At the RPBE level, a single H adatom on Cu(110) (remark: not checked against measurements) shows an adatom adsorption energy E_ads (gas-phase atom as zero, negative if bound) of -2.284 eV.